Crystal & Symmetry & Case & Method & Remark & Result \\
\hline
a C dangling bond (backed by three Si) with added H near the interface of Al2O3 on 4H-SiC(0001) & - & 1.0 Å into the 4H-SiC from interface 2, the C face, (000-1), of 4H-SiC against Al2O3 & r2SCAN & one site in one model; a lower structure may be missing; a lower state of another sort isn't counted; the same calculation in HSE06 missed its lab check & defect passivation energy (products minus reactants) for a molecular H2 reservoir, with EF midway between the VBM and CBM of 4H-SiC -1.60 eV \\
amorphous In-Zn oxide (In:Zn = 5:1) & - & O atom (bonded to 4 In; 2.96 Å from the defect) at an O vacancy holding one H (charge -1; as H on metal; the missing O was bonded to 3 In; nearest metals In at 1.8 Å, In at 2.1 Å, In at 2.4 Å, In at 3.4 Å and In at 3.6 Å) & HSE06 on r2SCAN geometries & such values missed their lab check; a learned potential made the glass; it may ionize in a larger cell; metals trap two of the electrons, and in HSE06 such forms are almost never as stable as charge +1 & oxygen-17 quadrupolar coupling C_Q 3.19 MHz \\
amorphous In-Ga-Zn oxide (In:Ga:Zn = 4:1:1) & - & O atom (bonded to 3 In and 1 Zn; 2.70 Å from the defect) at two interstitial H from a split H2 (charge 0; as one H on metal and a hydroxyl; the metals nearest to either H are In at 1.8 Å, In at 2.6 Å, In at 2.6 Å, In at 2.6 Å and In at 2.7 Å) & HSE06 on r2SCAN geometries & such values missed their lab check; a learned potential made the glass & oxygen-17 quadrupolar coupling C_Q -3.48 MHz \\
pristine (0001) facet of β-phase Si3N4 & - & F atom (in F2S; bonded to S; F-S 1.54 Å) of reacted SF6 (split into F2S (on N) and 4 × F (on Si)), θ = 0.67 nm⁻² & HSE06 ΔSCF on r2SCAN+rVV10 geometries & not checked against measurements; the surface is metastable, as it has a lower form; other products may be lower & chemical shift ΔEb of the fluorine 1s binding energy relative to fluorine bonded to sulfur in SF6 vapour -1.28 eV \\
molybdenite (MoS2) & P63/mmc, no. 194 & complex of C replacing S and C replacing S, 2H polytype, at the measured lattice, charge -2, D3h symmetry, local vibrational mode: the 3rd highest of 4, shared by the defect's C and C, 2-fold degenerate & PBEsol & - & harmonic vibrational frequency 680 cm^-1 \\
Ti(CH3)Cl3(ads) → Ti(CH2)Cl3(ads) + H(ads) on TiSi2(111) (C54 phase, Si termination, Ti precoverage 17.6 nm⁻²) & - & supercell area of 1.36 nm² & rev-vdW-DF2 & this method missed its lab check on clean surfaces' barriers; the program warned about an electronic state; it may split as it lands & activation energy from the adsorbed reactant 0.39 eV \\
reaction Ni(Me-amd)* → Ni* + Me-amd* on Si-terminated NiSi2(111) precovered with 5.2 Cl per nm² & - & 1.15 nm² cell, Me-amd: N,N'-dimethylacetamidinate & RPBE//rev-vdW-DF2 & the clean surface was searched harder than the layer & change in apparent activation energy relative to the clean surface, both measured from the gas phase 0.72 eV \\
gas-phase insertion pathway from WOF4 + SiF2 to WO(SiF3)F3 & - & - & transition-state theory with Eckart tunneling on ωB97M-V//ωB97X-D3(BJ) & this method missed its lab check on rates; overstated, as the saddle lies below the reactants; may be far slower at low pressure & log10(k∞/cm³ molecule⁻¹ s⁻¹) at 100 °C -14.7; log10(k∞/cm³ molecule⁻¹ s⁻¹) at 200 °C -14.6; log10(k∞/cm³ molecule⁻¹ s⁻¹) at 300 °C -14.5; log10(k∞/cm³ molecule⁻¹ s⁻¹) at 400 °C -14.4 \\
aqueous conversion of [Mn(C2O4)2(H2O)2]²⁻ (distorted octahedral, sextet, ligand bound by 4 carboxyl O) to [Mn(C2O4)2(H2O)3]²⁻ (octahedral, sextet, ligand bound by 3 carboxyl O) & - & balanced by liquid water; ligand, in any protonation state: oxalate & PBE0-D3(BJ)/SMD//B3LYP-D4 with no outer waters & not checked against measurements & standard Gibbs free energy change at 25 °C 24.0 kJ mol⁻¹ \\
dissociation of adsorbed CH3CH2I into adsorbed C2H5 and I on the Ir(111) surface precovered with 1.9 MeCp ligands per nm² & - & supercell area of 1.61 nm² & harmonic transition-state theory on optB88-vdW//rev-vdW-DF2 & the same calculation in rev-vdW-DF2 missed its lab check on clean surfaces' barriers; any barrier to entering the layer is left out; further bonds break past the saddle & common logarithm of the reaction probability per surface collision from the gas phase at 300 °C, layer blocking not included 0.0 \\
amorphous indium gallium zinc oxide with an atomic ratio of In:Ga:Zn = 1:3:6 & - & Zn atom (bonded to 4 O at 1.92 to 2.11 Å) (the lower in coupling of 2 such), non-defective cell, melt-quench realization 7 & LAK on r2SCAN geometries & such values missed their lab check; a learned potential made the glass & ⁶⁷Zn quadrupole coupling C_Q (eQV_zz/h) 28.5 MHz \\
HfO4Zr & Pc, no. 7 & complex of C replacing O and Al replacing Hf, polar orthorhombic phase, Hf and Zr in alternate (001) planes, charge 0, spin 1/2, on the O site with 2 Hf and 1 Zr at a mean 2.11 Å, about C1 symmetry, nucleus: Hf with 7 O at 2.09 to 2.28 Å, 3.11 Å from the atom with the most spin & HSE06 & the isotropic part lacks core polarization & ¹⁷⁷Hf Fermi contact hyperfine interaction 23.0 MHz; ¹⁷⁷Hf anisotropic hyperfine parameter b (A∥ = a + 2b) 1.14 MHz \\
reaction CH2CHCO* + O* → CHCHCO* + OH* on the Ni(111) surface & - & - & harmonic transition-state theory on optB88-vdW//rev-vdW-DF2 & the same calculation in rev-vdW-DF2 missed its lab check on barriers & log10 of the forward rate constant in s⁻¹ at 200 °C, per site at unit coverages 1.3; log10 of the forward rate constant in s⁻¹ at 300 °C, per site at unit coverages 3.4; log10 of the forward rate constant in s⁻¹ at 400 °C, per site at unit coverages 4.9; common logarithm of the rate constant of the back reaction in s⁻¹ per site, at 300 °C and unit coverages 3.5 \\
A-La2O3 & - & complex of Zr replacing La and Si replacing La, charge +2, atom: Si with 4 O at 1.63 to 1.68 Å, part of the defect & r2SCAN & - & net Bader charge on Si in the ground state 3.15 e \\
gas-phase ionizing electron–MoF5(NiPr2) collision yielding MoF5 + NiPr2⁺ + 2e (fragment ion rearranged) & - & - & B2GP-PLYP-D3(BJ)//ωB97X-D3(BJ) & not checked against measurements & reaction threshold energy from thermochemistry at 0 K 6.98 eV \\
diamond cubic Si & Fd-3m & S on Si's site next to S on Si's site, charge +1, spin 1/2, about D3d symmetry & PBEsol on HSE06 geometries & probably depends on the cell's size; sensitive to the k-mesh & spin population summed over all S atoms 0.04 electrons; spin population summed over all Si atoms 0.96 electrons \\
Si0.5Ge0.5(100) p(2×2) buckled-dimer surface with 13.1 Br atoms nm⁻² adsorbed on the initially clean surface & - & 1.23 nm² supercell & r2SCAN+rVV10 & a rebuilt layer, which a real surface needn't reach; one random arrangement of the alloy & pre-modification mean Bader charge of surface Si that becomes bonded to 1 added Br 0.09 e \\
polar o-HfO2 with 6.25% of the cations replaced by Y and 1.56% of the O sites left vacant as compensation & - & Hf30Y2O63 SQS supercell, one configuration, matched to the polar phase's (001) plane at +3% biaxial strain, own lowest-energy orientation & HSE06 on r2SCAN+rVV10 geometries & not checked against measurements & energy relative to the polar orthorhombic Pca2_1 film -23.5 meV per formula unit \\
GaSb & F-43m, no. 216 & compressive loading in the [111] direction, uniaxial stress state & PBEsol & past the first instability in r2SCAN & true compressive stress at 15% compression 11.6 GPa; true compressive stress at 16% compression 11.9 GPa; true compressive stress at 18% compression 11.5 GPa \\
gas-phase dissociative ionization e⁻ + AsMe2(OtBu) → AsMe(OtBu)⁺ + CH3 + 2 e⁻ & - & - & PBE0-D3(BJ)//ωB97X-D3(BJ) & not checked against measurements & reaction threshold energy from thermochemistry at 0 K 9.65 eV \\
Be & P63/mmc, no. 194 & [10-10] tensile deformation with full transverse and shear relaxation & r2SCAN & - & minimum phonon frequency over q-points commensurate with a small supercell at a tensile strain of 17.5% (excluding acoustic modes at Γ, imaginary given as negative) 2.97 THz \\
monoclinic HfO2 & P21/c, no. 14 & complex of a H interstitial and Mg replacing Hf, spin state with total moment 1 μB for defect charge -2 and 0 μB for defect charge -3, metastable form of the defect at charge -2 & r2SCAN & one charge is never the lowest (negative U); the pair isn't bound at some charges; one vibration describes it poorly; the host also self-traps holes; such barriers missed their lab check, and real ones can be far lower & ΔEb for hole capture, q = -3 (classical, from potential energy curves along the configuration coordinate) 0.38 eV \\
pristine Mo(110) & - & F atom (bonded to Ta) of intact adsorbed TaF5, θ = 0.89 nm⁻² & PBEsol ΔSCF on r2SCAN+rVV10 geometries & its lab check passed, but had no case like this; partly dissociated, with a bond stretched by over 18% & F 1s binding energy (referenced to the Fermi level, calibrated to one measured line) 684.65 eV \\
MoP & P-6m2, no. 187 & Cd diffusing by the vacancy mechanism, P-site substitutional–vacancy pair, vacancy also on the P site & PBEsol on r2SCAN geometries & the same calculation in r2SCAN missed its lab check & Ea for diffusion at constant cv 1.76 eV \\
Ta(110) with 7.3 F per nm² on its terrace & - & etch step *TaOF + *F → TaOF2(g) (the Ta is an adatom, and takes F from the terrace), 1.23 nm² cell & rev-vdW-DF2//r2SCAN+rVV10 & not checked against measurements; the open-shell product is less sure & ΔE_des of the gaseous product 4.08 eV \\
solid Y(C11H24N3)(C5H5)2 (C11H24N3 has SMILES CC(C)[N-]C(=NC(C)(C)C)NC(C)C) & - & molecular crystal, space group Pbca, 8 formula units per primitive cell, hypothetical packing copied from the Er analogue & rev-vdW-DF2 & - & Y-N bond length (avg.) 2.304 angstrom; Y-C bond length (avg.) 2.671 angstrom; nearest C–H distance between neighboring molecules 2.68 angstrom; nearest H–H distance between neighbouring molecules 2.15 angstrom; nearest C–C distance between neighbouring molecules 3.49 angstrom \\
excess boron atom in a-WSi2 & - & in one cell, at the highest saddle of the easiest endless path, with nearby atoms Si 2.07, Si 2.10, Si 2.11, Si 2.16, W 2.18 Å away, without zero-point energy & PBEsol on rescaled r2SCAN geometries & not checked against measurements; for H in metallic glasses such barriers are mostly above the measured ones; a learned potential made the glass & permeation activation energy per atom, from α-rhombohedral B 1.53 eV \\
bare Al(111) surface & - & band of the rock of CH3 bonded to Si (the higher in wavenumber of 2 such; one mode per cell) at the reacting site after the step SiMe3* → SiMe2* + Me* (earlier: SiMe3(NMe2) dissociates at its bond to NMe2), 1.1 nm² surface cell & r2SCAN+rVV10 & not checked against measurements; the product may have lower forms & integrated IR absorption intensity per cell, polarised along the surface normal 12 km/mol \\
NiCl adsorbate on delta-Ni2Si(100) indexed with b < a < c, Ni termination, precovered with H at 11.5 nm⁻² & - & supercell area of 1.05 nm² & rev-vdW-DF2 & this method missed its lab check on clean surfaces & formation energy E_f with respect to solid nickel and gaseous HCl and H2 -1.10 eV; ΔE_ads relative to the clean surface (positive = weaker adsorption) 0.25 eV \\
C penetration into Ti(0001) & - & C areal density 1.9 nm⁻², from the energetically preferred site in the top 2.15 Å to that 2.15–4.3 Å below the surface & rev-vdW-DF2 & this method missed its lab check; magnetic, but relaxed without spin; a whole plane shifted sideways, so it may depend on the slab's size & overall ΔE‡ (no ZPE correction) 1.20 eV; ZPE-corrected barrier minus uncorrected barrier -0.04 eV; prefactor of the rate constant at 300 °C 9.4e+12 s⁻¹ \\
amorphous ternary oxide containing indium and gallium in a mole ratio of 1 to 1 & - & Ga atom (bonded to 5 O; 2.52 Å from the defect) at interstitial H (charge +1; as a hydroxyl; nearest metals In at 2.5 Å, Ga at 2.5 Å, Ga at 2.7 Å, Ga at 3.1 Å and Ga at 3.1 Å) & r2SCAN & not checked against measurements; a learned potential made the glass; includes a lasting rearrangement of the glass; without the cell's charged background, about 0.2 eV higher per unit of positive charge; with the core hole its sign may differ & initial-state Ga 1s core-level binding energy shift relative to the Ga average in the defect-free film -0.05 eV; Ga 1s binding energy shift in the initial-state approximation, relative to the same atom without the defect 0.17 eV \\
reduced-density amorphous InGaZnO4 (ρ = 5.24 g cm⁻³) & - & O atom (of a hydroxyl; neighbours Ga at 1.96 Å (which has 4 O), Zn at 2.04 Å (5 O), In at 2.52 Å (6 O); H at 0.984 Å; 0.98 Å from the defect) at interstitial H (charge +1; as a hydroxyl; nearest metals Ga at 2.4 Å, Zn at 2.5 Å, In at 2.9 Å, Zn at 2.9 Å and Zn at 3.0 Å), broadening width 1 eV, energies corrected to reproduce the experimental peak in ZnO & LAK with a full core hole on r2SCAN geometries & not checked against measurements; a learned potential made the glass; includes a lasting rearrangement of the glass & σ_abs at the only O K-edge peak 1.67 Mb \\